DFT results

rhombohedral Ge3Si in #160, Al_{Si}, substituted fraction x = 1/7 / vdW-DF-cx (remark: doubtful: it includes the strain energy of another functional's geometry) / substitution energy 0.26 eV